* CuSSe2SnY (Cc, no. 9), +1.2% biaxial strain in the (100) plane: GGA-PBEsol (remark: doubtful) average high-frequency dielectric constant 11.45, directionally averaged long-wavelength refractive index 3.383
* Ca2CuMg3 (R-3m, no. 166): PET-OMAD-S (machine-learned potential) compression modulus 34 GPa
* In2SeBr4 (I4/mmm): r²SCAN+SOC average volume per atom 35 Å3/atom
* CuMoRu2 (I4/mmm, no. 139): GGA-PBEsol resistivity ρ at 300 K 25 μΩ·cm
* AlB3W8 (P422, no. 89): LAK (remark: doubtful: it includes the strain energy of another functional's geometry) ΔH_mix relative to W2B (I4/mcm) and W2Al (I4/mcm) 44.63 meV per atom
* Ag2CdGeS4 (I-4, no. 82): r2SCAN meta-GGA (remark: without LO-TO splitting) highest Γ-point phonon frequency 366 cm⁻¹
* Al4N3P (Pmm2, no. 25): HSE06 hybrid DFT lowest optical phonon frequency at Γ (imaginary shown as negative) 174.2 cm⁻¹
* SSe5W2Zr (Cm, no. 8): rVV10 (remark: doubtful) electronic density of states near the Fermi level (within about 0.2 eV) 0.296 states/eV per atom
* half-Heusler BiHfIr (F-43m, no. 216): r2SCAN meta-GGA ΔE_f -0.7 eV atom⁻¹
* AsHgOSe (C2, no. 5): GGA-PBEsol average high-frequency dielectric constant 9.976, directionally averaged long-wavelength refractive index 3.159
* Al2NbPt (Cmmm, no. 65): HISS average volume per atom 15 Å3/atom
* 2H delafossite AlAuO2: PET-OMat-S (machine-learned potential) Tr(κ_L)/3 at 300 K 33.43 W/m·K, 300 K lattice thermal conductivity (LTC) transverse to the c axis 34.54 W/m·K, lattice thermal conductivity κ_L along c at 300 K 31.21 W/m·K, orientation-averaged phonon thermal conductivity at 300 K for isotopically pure material 33.45 W/m·K
* bcc SF6 (Im-3m): MACE-MPA-0+D3(BJ) (machine-learned potential) (remark: without LO-TO splitting) highest Γ-point phonon frequency 805 cm⁻¹
* S4VY (I41/a, no. 88): r2SCAN meta-GGA (remark: without LO-TO splitting) highest Γ-point phonon frequency 465 cm⁻¹
* CaPb2SnTe4 (P2/m, no. 10), -1.2% uniaxial strain along [001]: HSE06 hybrid DFT (remark: without LO-TO splitting) highest Γ-point phonon frequency 168 cm⁻¹
* CaCd2Te5Zn2 (R3m, no. 160), -1.5% uniaxial strain along [0001]: PET-MAD-S 1.6 (machine-learned potential) (remark: without LO-TO splitting) highest Γ-point phonon frequency 233 cm⁻¹